Calculated properties

r²SCAN+rVV10 run on orthorhombic antiperovskite Sr3SiO(010) covered by cubic SrO(100) finished: work of separation = 0.863 J/m², shortest distance across = 2.37 Å, interface dipole = -0.838 eV
r²SCAN+rVV10 run on P63/mmc Ti2InN(0001) on Fm-3m Cu(110), fit 4 finished: work of separation = 4.12 J/m², shortest distance across = 2.47 Å, contact potential = 0.251 eV